Computed values

- tetragonal CsLiZnSe<sub>2</sub> (I-4m2): HSE06 hybrid DFT computed direct gap E<sub>g</sub>,dir 2.990 eV